Computed values

Q: What does PBEsol on rescaled r2SCAN geometries give for the Mn-O pair (Mn on Al's site and interstitial O) in Al [Fm-3m] (108-site supercell, 3.41 Å apart, sharing 2 host neighbours, O beside 4 Al) (remark: not checked against measurements; takes r2SCAN's k-mesh correction, which is too large for this functional; may not be converged with the k-mesh)?
A: The E_bind (> 0 attractive, < 0 repulsive) is 0.006 eV.

Q: What does r2SCAN give for the substitutional W-P pair (both on Cu sites) in Cu [Fm-3m] (108-site supercell, 2.44 Å apart, on lattice sites 2.53 Å apart, sharing 4 host neighbours) (remark: this method missed its lab check on indium's pairs in Cu and Ag)?
A: The E_bind (> 0 attractive, < 0 repulsive) is 0.377 eV.